Computed values

Task: estimate the SG4 result for C1 Ge2 [#119].
Answer: electronic DOS in a window of about ±0.2 eV centered on the Fermi energy 0.086 states/eV per atom

Task: estimate the DFT (PBEsol) result for Nb1 Ni1 Pt1 [#15] (+4.5% biaxial (001) strain at constant perpendicular cell length).
Answer: electronic DOS in a window of about ±0.2 eV centered on the Fermi energy 0.757 states/eV per atom, strain energy 91.59 meV/atom and average in-plane stress (σ$_{xx}$ + σ$_{yy}$)/2 (tensile > 0) 20.26 GPa

Task: estimate the optB86b-vdW result for Ge2 Hf1 Nb2 Y1 [#99].
Answer: electronic DOS in a window of about ±0.2 eV centered on the Fermi energy 0.722 states/eV per atom

Task: estimate the r2SCAN+rVV10 result for N1 V6 [#162].
Answer: electronic DOS in a window of about ±0.2 eV centered on the Fermi energy 1.285 states/eV per atom